DFT results

We ran PBEsol on ZrN (space group Fm-3m) (in hydrostatic tension) (remark: past the first instability in r2SCAN) and found that its σ_hyd (tensile, mean linear strain 8%) is 37.5 GPa, its σ_hyd (tensile, mean linear strain 10%) is 41.1 GPa, its σ_hyd (tensile, mean linear strain 12%) is 43.3 GPa, its σ_hyd (tensile, mean linear strain 14%) is 44.5 GPa, its σ_hyd (tensile, mean linear strain 16%) is 44.8 GPa and its σ_hyd (tensile, mean linear strain 18%) is 44.5 GPa.